Computed values

Compound  Symmetry  System  Method  Remark  Formation energy ΔEf with the Fermi level at the center of the bandgap [eV]
bromellite (beryllium monoxide)  -  carbon substitutional on oxygen (CO), under the most favorable growth conditions for the defect  r2SCAN with HSE06 band edges  -  4.82
GaPSeS3  P1  F on Se's site, in the growth that favours it most  r2SCAN with HSE06 band edges  -  1.26
Ba13Sn8Si6As22  I-42m  Sm on Sn's site, in the growth that favours it most  r2SCAN+rVV10 with HSE06 band edges  -  1.62
monoclinic ordered ZnSnAs1.5P0.5  C2  iron substitutional on tin (FeSn), under the most favorable growth conditions for the defect  r2SCAN+rVV10 with HSE06 band edges  -  1.60
molybdenite (molybdenum(IV) sulfide)  P6_3/mmc  tungsten substitutional on molybdenum (WMo), under the most favorable growth conditions for the defect  r2SCAN+rVV10 with HSE06 band edges  further charges may be stable; The perfect crystal gains by a distortion that a defect or a carrier set off in another calculation, so it is probably unstable at 0 K, and these numbers are for the undistorted form  0.05
wurtzite zinc(II) sulfide  P6_3mc  sulfur-site vacancy (VS), under the most favorable growth conditions for the defect  r2SCAN with HSE06 band edges  further charges may be stable  2.08
tetragonal Ga2CuAsSe2  I-4m2  antisite gallium on the copper sublattice (GaCu), under the most favorable growth conditions for the defect  r2SCAN with HSE06 band edges  -  0.78
monoclinic Sn3SrS4  Pm  indium substitutional on tin (InSn), Wyckoff site 1b, x = 0.72, y = 0.5, z = 0.24, growth conditions minimizing the defect formation energy  r2SCAN+rVV10 with HSE06 band edges  further charges may be stable  0.28